DFT results

[EAM (force field)] Ag₅Al₆ (C2/m): minimum optical phonon frequency ω_min at the Γ point (imaginary modes negative) = 50.59 cm⁻¹
[PBEsol] CsRb₂MgBr₅ (Immm): minimum optical phonon frequency ω_min at the Γ point (imaginary modes negative) = 35.69 cm⁻¹
[PBEsol] RhCu₅Al₆ (Cmmm): minimum optical phonon frequency ω_min at the Γ point (imaginary modes negative) = 27.06 cm⁻¹
[MEAM (force field)] PdNi₃ (R-3m): minimum optical phonon frequency ω_min at the Γ point (imaginary modes negative) = 88.38 cm⁻¹
[PET-OMat-S (machine-learned potential)] ordered Hf₀.₅Ti₀.₅Ni (R-3m): minimum optical phonon frequency ω_min at the Γ point (imaginary modes negative) = 133.4 cm⁻¹
[PBEsol] HgZn₄S₂Te₃ (Cm): minimum optical phonon frequency ω_min at the Γ point (imaginary modes negative) = 25.21 cm⁻¹
[PBEsol] FeSn₄ (P4/mcc): minimum optical phonon frequency ω_min at the Γ point (imaginary modes negative) = 42.17 cm⁻¹
[PBEsol] PtPd8As2 (C2/m): minimum optical phonon frequency ω_min at the Γ point (imaginary modes negative) = 67.37 cm⁻¹